First-principles data

| Compound | Space group | System | Functional | Remark | Result |
|---|---|---|---|---|---|
| zinc blende SiC | - | carbon self-interstitial, spin state with total moment 1 μB for defect charge +1 and 2 μB for defect charge 0 | HSE06 | the spin is unsure; such barriers missed their lab check, and real ones can be far lower | classical electron trapping barrier from configuration-coordinate potential energy curves, defect charge +1 before capture 0.00 eV; Eb (Marcus), electron capture, q = +1 0.00 eV; Marcus-theory energy barrier to hole capture, initial charge 0 0.68 eV |
| cubic Y2O3 | #206 | nitrogen incorporated on the oxygen sublattice neighboring germanium incorporated on the yttrium sublattice, charge +1, spin 1/2, on the Y site with 6 O at a mean 2.28 Å, about C1 symmetry, nucleus: O with 1 Ge at 1.83 Å and 3 Y at 2.38 to 2.48 Å, 2.84 Å from the atom with the most spin | r2SCAN on HSE06 geometries | - | ¹⁷O CQ -4.81 MHz; spin-up minus spin-down electron count in the atom's Voronoi cell 0.022 electrons |
| a-Hf2Si2O5N2 | - | reaction Hf-O + NH3 → Hf-NH2 + H-O of one molecule with one Hf-O bond, average of 3 typical bonds | PBE0-D3(BJ) on r2SCAN+rVV10 geometries | barely checked against measurements; a learned potential made the glass; probably about 0.2 eV too low, to judge by coupled cluster on molecules; the search is unsure in glasses with a metal; at some sites the attacked bond doesn't fully break | relative TS energy ΔETS (w.r.t. the gas-phase reactant and guest-free glass) 1.71 eV |
| zinc-blende GaP | F-43m | Ge on P's site, charge 0, spin 1/2, about C1 symmetry, nucleus: Ge with 4 Ga at 2.38 to 2.52 Å, part of the defect and with the most spin | PBEsol on HSE06 geometries | sensitive to the k-mesh; the isotropic part lacks core polarization | isotropic ⁷³Ge hyperfine constant 0.47 MHz; ⁷³Ge dipolar hyperfine constant T (A∥ = a_iso + 2T) -9.72 MHz |
| C | #227 | oxygen at a substitutional site neighboring beryllium at a substitutional site, charge +1, spin 1/2, about Cs symmetry, nucleus: O with 3 C at 1.59 to 1.61 Å and 1 Be at 1.64 Å, part of the defect, 2.73 Å from the atom with the most spin | DD-PBE0 on HSE06 geometries | - | ¹⁷O A_iso 3.68 MHz; ¹⁷O anisotropic hfi parameter (A∥ − a)/2 -1.28 MHz; ¹⁷O CQ 8.24 MHz; spin-up minus spin-down electron count in the atom's Voronoi cell 0.006 electrons |
| Br on one Ti site 4.2 Å below the TiN(100) surface | - | - | r2SCAN+rVV10 on rescaled rev-vdW-DF2 geometries | the same calculation in rev-vdW-DF2 missed its lab check on pure metals | Br_Ti defect formation energy with chemical potentials fixed by gas-phase HBr minus ½ H2 for Br and the elemental solid for Ti 10.08 eV |
| an O vacancy with added 2 H near the interface of Al2O3 on GaN(0001) | - | 0.8 Å into the amorphous Al2O3 from interface 1, the Ga face, (0001), of GaN against Al2O3 | HSE06 | one site in one model; the passivant doesn't stay bonded at the defect; this method missed its lab check | isotropic Ga-69 hyperfine coupling constant of the atom with the largest spin density, charge state +3 1194.2 MHz |
| m-phase HfO2(001) on an amorphous SiO2 layer | - | Si atom (bonded to 4 O at 1.61 to 1.63 Å; 2.3 Å from the defect's centre; 4.2 Å into the amorphous SiO2 from the interface) at an O vacancy (charge +2; 6.2 Å into the amorphous SiO2 from the interface) in a stack | PBEsol ΔSCF on HSE06 geometries | atoms' shifts narrowly missed their lab check; one small model of the interface; includes a wider rearrangement of the stack; not converged with the cell's size; the frozen core made Si's shifts 12% too large in test molecules | Si 2p binding energy shift relative to the average inside the defect-free amorphous SiO2 0.37 eV; silicon 2p chemical shift excluding final-state screening, referred to the average photoemission line inside the amorphous SiO2 film without the defect 0.47 eV; total minus initial-state Si 2p BE shift, both measured from the mean line inside the amorphous SiO2 with the defect absent -0.10 eV |